At the r2SCAN+U level, Sr2NiIrO6 (P2_1/c) shows a calculated band gap of 0.86 eV. At the r2SCANh level, Sc31GaSe32S16 (C2/m) shows a calculated band gap of 1.58 eV. According to DFT (r2SCAN), V12WN3 (P-1) has a calculated band gap of 0.00 eV. At the DFT (r2SCAN) level, Mo4NiC2 (I4/mmm) shows a calculated band gap of 0.00 eV.